{"compound": "sodium thioantimonate", "space_group": "No. 114", "system": "at 3 GPa", "method": "HSE06@PBE", "calculated smallest valence-to-conduction band gap at the same k-point [eV]": 2.915}
{"compound": "ordered Ti0.5Hf0.5CoSi", "space_group": "No. 11", "method": "PBE", "volume per atom [Å³ per atom]": 13.8}
{"compound": "PbCdTe2", "space_group": "No. 156", "method": "LDA", "calculated smallest valence-to-conduction band gap at the same k-point [eV]": 1.278}
{"compound": "In6TeS5", "system": "two-dimensional structure, +1.5% uniaxial strain along a shortest lattice vector, other dimensions held", "method": "PBEsol", "remark": "doubtful", "conduction band minimum below the vacuum level [eV]": 4.53}
{"compound": "Zn6S4SeTe", "space_group": "No. 156", "method": "PBEsol+D3(BJ)", "calculated smallest valence-to-conduction band gap at the same k-point [eV]": 0.175}
{"compound": "Ta4CN", "space_group": "No. 147", "method": "PBE", "remark": "doubtful: it includes the strain energy of another functional's geometry", "energy relative to the P312 ordering [meV atom⁻¹]": -7.730}
{"compound": "LN", "space_group": "No. 14", "system": "-2.25% uniaxial strain along [100]", "method": "r2SCAN+rVV10", "calculated smallest valence-to-conduction band gap at the same k-point [eV]": 3.879, "experiment": "unstrained LiNbO3 (R3c): smallest direct gap 4.3 eV (single crystal, 298 K, direct transition)"}
{"compound": "Ta2VC3", "space_group": "No. 71", "method": "LDA", "remark": "doubtful: it includes the strain energy of another functional's geometry", "E_f [eV atom⁻¹]": -0.56}
{"compound": "Zn2CdO3", "space_group": "No. 36", "method": "PBE+D3", "calculated smallest valence-to-conduction band gap at the same k-point [eV]": 0.272}
{"compound": "AlB3N4", "space_group": "No. 44", "system": "at 3 GPa", "method": "PBE+D3(BJ)", "volume per atom [Å³ per atom]": 9.5}
{"compound": "lithium hydrogen sulfide", "space_group": "No. 40", "method": "AM05", "E_f [eV atom⁻¹]": -0.78, "experiment": "LiHS (phase not stated): formation enthalpy -60.1 kcal/mol (298 K)"}
{"compound": "MnPdPtNi", "space_group": "No. 47", "system": "at 16 GPa", "method": "PBE", "magnetization M [μ_B/atom]": 1.16}